Crystal, Space group, System, Method, Remark, Result
ordered Sn₀.₂₅Ge₀.₇₅, "P4̄m2, No. 115", -, PET-OMAD-S (machine-learned potential), -, Debye temperature derived from elastic moduli 257.5 K
TiMnGa₂, "Pmmm, No. 47", -, MACE-MPA-0 (machine-learned potential), -, incompressibility 114 GPa
GaAl3SbAs3, Amm2, -, PET-OMat-S (machine-learned potential), -, longitudinal acoustic velocity (polycrystalline average) 5.081 km s⁻¹; isotropic aggregate VS 2.939 km s⁻¹; Debye temperature derived from elastic moduli 330.9 K
ZnSnAsSb, "R3m, No. 160", "neutral As vacancy, 28-atom supercell, elemental reference states", PBE+D3(BJ), doubtful: it includes the strain energy of another functional's geometry, defect formation enthalpy ΔHf 1.32 eV